Computed values

Formula	Space group	System	Theory	Remark	Suppression of the phonon thermal conductivity at room temperature [%]	Extra thermal resistivity at room temperature [m K/kW]
3C-SiC	F-43m	vacancy on C's site, charge +2, no free-carrier scattering, 1e20 defects/cm³	HSE06 (partly with r2SCAN force constants) + T-matrix and Boltzmann transport	the same calculation in r2SCAN missed its lab check on dopants that give free carriers; the defect's scattering is probably a little low; may not be converged in the phonon mesh; from a small supercell, whose images affect the defect strongly; a lower structure may have been missed; this charge state may not be the stable one	57	2.4